First-principles data

With r²SCAN, we obtain for CoAl (space group Pm-3m) (in tension along [221], other stresses relaxed) (remark: run without spin, though a magnetic state lies lower at the highest stress; past the first instability in r2SCAN) a shortest interatomic distance d(Co–Al) at the highest stress for pairs that were neighbours before straining of 2.4 Å, a maximum Co–Al bond length at peak stress (bonds as defined in the unstrained crystal) of 3.04 Å, a minimum Co–Co distance at maximum stress among atoms that are neighbors in the unstrained crystal of 2.84 Å, a longest Co–Co bond length at peak stress (bonds as defined in the unstrained crystal) of 3.09 Å, a minimum Al–Al distance at maximum stress among atoms that are neighbors in the unstrained crystal of 2.84 Å and a longest Al–Al bond length at peak stress (bonds as defined in the unstrained crystal) of 3.09 Å.